Simulation summary

VSe2 (Fmm2)
functional: r2SCAN + SOC
MAE/V: 0.046 MJ/m³
anisotropy energy E_ani: 0.018 meV per magnetic atom

ScHf2Co9 (R-3m)
functional: r2SCAN + SOC
MAE/V: 1.62 MJ/m³
anisotropy energy E_ani: 0.18 meV per magnetic atom
μ₀H_a: 4.8 T
κ (magnetic hardness): 1.67
upper limit of the energy product: 146 kJ/m³
magnetic polarization J (spin only): 0.86 T